Simulation summary

formula	symmetry	system	functional	remark	result
NbOI₃	#5	molybdenum replacing niobium (Mo_{Nb}), 1 in 6	r2SCAN+rVV10	-	unit cell dimension a 14.57 angstrom; b 3.915 angstrom; c 12.60 angstrom; mean dopant–neighbour distance over the 2 closest atoms 1.923 angstrom; relative change in volume per atom -0.481 %
RuRh₂ (11-20) surface	#164	5.3 Å film	DFT-PBEsol	-	vacuum work function 4.76 eV
V7Fe6	R-3m	-	DFT-PBEsol	-	ΔHf -0.17 eV/atom
GeSiO₄	#82	indium replacing silicon (In_{Si}), 12.5% In	hybrid DFT (HSE06)	-	computed width of the largest electronic gap close to EF 5.117 eV; computed HOMO-LUMO energy gap ΔEHL 0.708 eV; net spin magnetization integrated over the cell 1 μ_B; maximum atom-resolved spin moment 0.189 μ_B
In₅N₂AsSb₂ (010) surface	#8	4.0 Å film	r2SCAN+SOC	doubtful: it includes the strain energy of another functional's geometry	E_surf 0.36 J m⁻²
Al₂CoCu₂	#69	-	DFT (r2SCAN)	-	theoretical density 6.671 g/cm3; nearest-neighbor distance averaged over all atoms 2.479 angstrom; average distance from Al to its 14 nearest neighbors 2.656 angstrom
HfZr₄Co₅	#123	scandium replacing zirconium (Sc_{Zr}) (site 1 of 2), 1 in 16	DFT-PBEsol	-	ΔE_sub -0.23 eV
TiSiNbGe₃ (100) surface	#5	4.3 Å film	r2SCAN+SOC	-	vacuum work function 4.46 eV